Within r2SCAN+D4, monoclinic ZrCl2 (C2/m, monoclinic) is found to have a formation energy of -1.90 eV per atom. As measured, ZrCl2 (phase not stated) has a formation enthalpy of -120 kcal/mol (single crystal, 298.15 K).
Within PBE, tetragonal Cu4Os2Ti3 (I4/mmm, tetragonal) is found to have a formation energy of -0.33 eV per atom.